DFT results

crystal  space group  system  functional  ionization energy [eV]
Ga2AuCuO4 (10-10)  P-6m2  outermost layer CuO2, subsurface 2 Ga, from the bulk band edges  r²SCAN  5.12
thiospinel Rh2CoS4 (110)  -  outermost layer S, subsurface Rh, from the bulk band edges  r²SCAN  5.36
NbHfO4 (110)  I41md  outermost layer 2 O, subsurface HfNb, from the bulk band edges  HSE  5.42
BiZrO4  P-1  (01-1) surface, ending in O over O and O, from the bulk band edges  HSE  6.68
Nb2Ba4O9 (10-14)  P63/m  outermost layer 3 O, subsurface NbO2, from the bulk band edges  r²SCAN  5.16
ordered Ga0.2Al0.8P (010)  Imm2  outermost layer AlP, subsurface AlP and GaP, from the bulk band edges  HSE  6.10
anti-K2NiF4-type Sr4P2O (101)  -  outermost layer SrO, subsurface Sr, from the bulk band edges  HSE  2.60
InSbSe3 (103)  Pnma  outermost layer Se, subsurface Sb, Se, 2 Se, Se, InSe and Sb, from the bulk band edges  HSE  5.66